Computed values

Crystal & Symmetry & Case & Functional & Remark & E_form [eV atom⁻¹] \\
\hline
Zr₆AlGaN₂ & Amm2, No. 38 & - & MACE-MPA-0 (machine-learned potential) & - & -1.03 \\
Sc₂Pt₂Ga₃Al & Cm, No. 8 & - & OFR2 & doubtful: it includes the strain energy of another functional's geometry & -0.94 \\
CaLa₂Ni₂ & Cmmm, No. 65 & - & r2SCAN+rVV10 & - & -0.19 \\
In₂SiS₃ & P1̄, No. 2 & - & DFT-HSE06 & doubtful: it includes the strain energy of another functional's geometry & -0.53 \\
Hf₆PdSb & Pm3̄, No. 200 & - & PET-OMat-S (machine-learned potential) & - & -0.27 \\
Al₃GaS₄Se₂ & Cm, No. 8 & - & r2SCAN-L & - & -1.04 \\
Tl2LiAgBr2Cl2 & Pmm2 & - & DFT-r2SCAN & - & -1.17 \\
Cu₄Al₃ & R3̄, No. 148 & - & DFT-r2SCAN & - & -0.21 \\
Cs₂InCrI₃Cl₃ & Fmm2, No. 42 & - & DFT (LDA) & doubtful: it includes the strain energy of another functional's geometry & -1.39 \\
Ba₃LaMg₁₀Si₆ & I4mm, No. 107 & - & MACE-MPA-0 (machine-learned potential) & - & -0.28 \\
RhTaO₄ & P2/c, No. 13 & - & DFT-r2SCAN & - & -2.16 \\
Rb₂OsO₂F₄ & C2/m, No. 12 & - & rSCAN & doubtful: it includes the strain energy of another functional's geometry & -2.21 \\
Ag3Cu3Pt & Cmcm & - & MACE-MPA-0 (machine-learned potential) & - & -0.02 \\
Sr2CaI6 & C2/m & sheet, 1 layer & vdW-DF2 & - & -2.15 \\
Cd5HgO6 & C2/m & - & SevenNet-0+D3(BJ) (machine-learned potential) & - & -0.97 \\
Li₂OsCl₆ & R3̄, No. 148 & two-dimensional crystal, 1-layer-thick film & rVV10 & - & -1.20 \\
Ca4La3YIr4Zn4 & C2 & - & optB88-vdW & doubtful: it includes the strain energy of another functional's geometry & -0.53 \\
Rh₃Sn & P6₃/mmc, No. 194 & - & DFT-HSE06 & doubtful: it includes the strain energy of another functional's geometry & -0.42 \\
Rh₄BiP₃S₄ & R3, No. 146 & - & DFT-r2SCAN & - & -0.67 \\
LaIrAl₂ & R3m, No. 160 & - & vdW-DF & doubtful: it includes the strain energy of another functional's geometry & -0.76 \\
Sn₂Ge₂S₃Se₅ & Pm, No. 6 & two-dimensional crystal, 1-layer-thick film & r2SCAN+D3(BJ) & - & -0.28 \\
ZrSnPtSeS₅ & Cm, No. 8 & - & r2SCAN+rVV10 & - & -0.92 \\
Sr₂ScZrO₆ & P2₁/c, No. 14 & - & MACE-MPA-0 (machine-learned potential) & - & -3.18 \\
Cs₂NaLaBr₂Cl₄ & I4/mmm, No. 139 & - & SevenNet-l3i5+D3(BJ) (machine-learned potential) & - & -2.23 \\
CuAsTe₃ & Cmc2₁, No. 36 & - & DFT-r2SCAN & - & 0.02 \\
Sc4BiTe2Se & I4/mmm & - & PET-OMat-S (machine-learned potential) & - & -1.08 \\
Rb₅KAsBi & P3m1, No. 156 & - & SCAN+rVV10 & - & -0.39 \\
CoWP₂ & P6₃/mmc, No. 194 & - & PET-OMat-S (machine-learned potential) & - & -0.51 \\
ZnReF₆ & R3̄, No. 148 & - & GAM & doubtful: it includes the strain energy of another functional's geometry & -2.19 \\
Cu₂ZnSiSe₂Te₂ & C2, No. 5 & - & PBEsol+D3(BJ) & doubtful: it includes the strain energy of another functional's geometry & -0.06 \\
In₅BN₃P₃ & P3m1, No. 156 & - & SCAN & doubtful: it includes the strain energy of another functional's geometry & -0.02 \\
ScTi₂Zn₆ & P6/mmm, No. 191 & - & DFT-r2SCAN & - & -0.27 \\